{"compound": "SnSi3", "space_group": "R3m, no. 160", "method": "DFT (PBEsol)", "lattice parameter a [Å]": 4.033, "c [Å]": 19.86, "density [g/cm³]": 3.613, "nearest-neighbor distance averaged over all atoms [Å]": 2.411}
{"compound": "ScGa2AlN4", "space_group": "Pm, no. 6", "system": "+1% strain applied along the [010] axis", "method": "DFT (PBE)", "strain energy [meV/atom]": 0.851, "tension-positive uniaxial stress [GPa]": 2.304}
{"compound": "Li6NiB4O10", "space_group": "P-1, no. 2", "method": "DFT (r2SCAN)", "largest single-site spin moment (m_max) [μB]": 1.700}
{"compound": "TaO2F", "space_group": "P4/mmm, no. 123", "method": "GW (G0W0 from PBE)", "calculated bandgap [eV]": 3.14, "observed": "TaO2F (Pm-3m): optical gap = 4.1 eV (powder, diffuse reflectance)"}
{"compound": "Zr18Co5Sn4", "space_group": "Pm", "method": "DFT (PBE)", "E_f [eV per atom]": -0.37}
{"compound": "HfZr3O8", "space_group": "C222", "method": "DFT (r2SCAN)", "average electron effective mass [mₑ]": 0.66}
{"compound": "Zn4SSe2Te", "space_group": "Pmm2, no. 25", "method": "Stillinger-Weber (force field)", "bulk modulus B [GPa]": 81}
{"compound": "CsLiAu2Cl6", "space_group": "I-4m2, no. 119", "system": "at 1.5 gigapascals", "method": "PET-OMat-S (machine-learned potential)", "average volume per atom [A^3/atom]": 28.2}
{"compound": "MoN", "space_group": "P63/mmc", "system": "+1.6% biaxial strain in the (10-10) plane", "method": "PET-OMat-S (machine-learned potential)", "strain energy [meV/atom]": 11.30, "average in-plane stress (σ_xx + σ_yy)/2 (tensile > 0) [GPa]": 10.75}
{"compound": "CdHg2Te3", "space_group": "Imm2, no. 44", "system": "-3% equibiaxial strain in (010)", "method": "DFT (PBEsol)", "lattice parameter a [Å]": 4.473, "lattice parameter b [Å]": 14.22, "c [Å]": 6.303, "density [g/cm³]": 7.425, "nearest-neighbor distance averaged over all atoms [Å]": 2.785, "shortest Te nearest-neighbour distance [Å]": 2.778}
{"compound": "Li2TaNbO6", "space_group": "P4/mmm", "method": "hybrid DFT (HSE06)", "calculated bandgap [eV]": 2.94}
{"compound": "Mo2Ti2CN3", "space_group": "P3m1", "method": "MACE-MPA-0 (machine-learned potential)", "lowest optical-branch frequency at the BZ center (negative for an imaginary mode) [cm⁻¹]": 68.43}
{"compound": "C15 HfV2", "space_group": "Fd-3m, no. 227", "method": "DFT (PBE)", "E_f [eV per atom]": 0.03}
{"compound": "Ga2AlBN4", "space_group": "Cm, no. 8", "system": "at 6 gigapascals", "method": "hybrid DFT (HSE06)", "calculated bandgap [eV]": 3.00}
{"compound": "alpha-NaS", "space_group": "P-62m, no. 189", "method": "DFT (PBE)", "hole eff. mass (directional harmonic avg.) [mₑ]": 1.072}
{"compound": "BaTiS2H2", "space_group": "Pmm2, no. 25", "method": "PET-OMat-S (machine-learned potential)", "arithmetic mean of the Voigt and Reuss shear moduli [GPa]": 43.48, "Young's modulus (Voigt–Reuss–Hill average) [GPa]": 109.0}